Compound & Theory & Remark & Result \\
\hline
isolated Cu adatom on Co(0001) under 3% biaxial compressive strain & RPBE & not checked against measurements & lowest hopping diffusion barrier 0.048 eV \\
single ruthenium atom on the (110) face of molybdenum & GGA-PBEsol & the same calculation in r2SCAN+rVV10 missed its lab check on barriers & lowest hopping diffusion barrier 0.747 eV \\
a single Ru adatom on Cu(100) under 3% of biaxial compression & r²SCAN+rVV10 & not checked against measurements & lowest hopping diffusion barrier 0.661 eV; E$_{a}$ (exchange mechanism, adatom with surface atom) 0.969 eV \\
a single W adatom on one layer of pseudomorphic Au on Ru(0001) & RPBE & not checked against measurements; a lower route may have been missed; a lower site may have been missed; the adatom is metastable, as it's lower once it enters or rearranges the surface; functionals disagree on its spin; the added element's arrangement is assumed & lowest hopping diffusion barrier 0.473 eV \\